{"compound": "orthorhombic tridymite (SiO2)", "space_group": "C2221", "method": "MS-B86bl", "remark": "doubtful", "hole mass (harmonic mean over directions) [m_e]": 2.162}